When the band of the rock of CH3 bonded to C (mixed with the rock of CH3 bonded to N; rock of CH2 bonded to C and N; the highest in wavenumber of 4 such; one mode per cell) at the reacting site after the step N-H* + Hf(NEtMe)4 → N-Hf(NEtMe)3* + HNEtMe on (101) surface of α-cristobalite SiO2 with 4.9 NH2 groups per nm² (cell area 1.6 nm²) is calculated with r2SCAN+rVV10 (remark: one of several forms of this termination; the product may have lower forms), the share of the named motion in the band is 26 %.